Computed values

Compound & System & Method & Remark & Ru-C separation at the saddle point for the dissociating bond [Å] & TS imaginary mode frequency with a frozen slab (absolute value) [cm-1] & Transition-state net Bader charge of the adsorbate [e] & ZPE correction to E$_a$,fwd [eV] \\
\hline
Ru(dmbd)(CO)$_3$(ads) → Ru(CO)$_3$(ads) + dmbd(ads) on Ru(10-15) & dmbd: 2,3-dimethylbutadiene & rev-vdW-DF2 & it probably has a faster way to split; DFT didn't follow the whole path & 2.65 & 51 & -1.27 & -0.07 \\